Within rev-vdW-DF2//r2SCAN+rVV10, the reaction [C4H7O]* + HfCp2Me2 → Me* + [C4H7O]Hf(C5H5)2Me* (HfCp2Me2 = bis(cyclopentadienyl)dimethylhafnium) at a full inhibitor layer of butanal (bound by butanal → C4H7O* + ½ H2; 3.8 per nm²), less one molecule per cell, on bare Ru(0001) slab (supercell area of 1.57 nm²) (remark: not checked against measurements) is found to have an energy change of reaction from isolated reactants to adsorbed products of -1.56 eV.
The reaction MoCl5 → MoCl4* + Cl* at a full inhibitor layer of (dimethylamino)trimethylsilane (bound by SiMe3(NMe2) + F* → C2H6N* + SiC3H9F; 2.5 per nm²) on a-HfO2 with 6.7 F/nm² (supercell area of 1.19 nm²) was studied in HSE06-D3(BJ)//r2SCAN+rVV10 (remark: not checked against measurements; one patch of a glass that a learned potential made; the slab has a lower form), where its TS energy relative to separated reactants equals -0.36 eV, its activation barrier from the adsorbed state equals 0.86 eV and its transition-state destabilization by the inhibitor (positive if raised), inhibited minus uninhibited surface at their respective best sites equals 1.61 eV.
The reaction C5H14NSi* → CH2* + C4H12NSi* at a full inhibitor layer of (dimethylamino)trimethylsilane (bound by SiMe3(NMe2) → SiC5H14N* + ½ H2; 2.0 per nm²) on bare Cu(100) (1.01 nm² cell) was studied in r2SCAN+rVV10 (remark: this method missed its lab check on layers' densities and losses; an unconfirmed saddle), where its kinetic barrier equals 0.97 eV.
Within transition-state theory on rev-vdW-DF2//r2SCAN+rVV10, the reaction Hf(NMe2)4 → C8H23HfN4* + H* (by C-H scission; Hf(NMe2)4 = tetrakis(dimethylamido)hafnium) at a full inhibitor layer of phenol (bound by phenol → C6H5O* + ½ H2; 2.7 per nm²), less one molecule per cell, on bare W(110) slab (surface cell area 1.48 nm², p = 10 Pa) (remark: not checked against measurements; an unconfirmed saddle; assumes that the H is carried off; its electronic state is in doubt; with estimated vibrations) is found to have a log10 of net reaction events per site per second at 150 °C, disregarding competing reactions of -2.7, a log10 of net reaction events per site per second at 250 °C, disregarding competing reactions of -3.5 and a log10 of net reaction events per site per second at 350 °C, disregarding competing reactions of -4.0.